compound; symmetry; case; method; result
Nb; -; (001) film, about 14 Å thick, with Ti for the outermost Nb; PBEsol; "electronic DOS in a window of about ±0.2 eV centered on the Fermi energy 1.398 states/eV per atom; spin polarization near EF 5.59 %; largest single-site spin moment (m_max) 0.757 μB"
tetragonal V3FePt12; P4/mmm; -; HSE06; "electronic DOS in a window of about ±0.4 eV centered on the Fermi energy 0.432 states/eV per atom; spin polarization near EF 4.64 %; largest single-site spin moment (m_max) 3.869 μB"